First-principles data

r2SCAN+rVV10 gives C18H12F4 in P-1 an electron effective mass me* at 15° to [11̄1̄] of 0.86 mₑ, an electron effective mass along a direction 19° from [001] of 10 mₑ and an electron effective mass me* at 20° to [110] of 23 mₑ.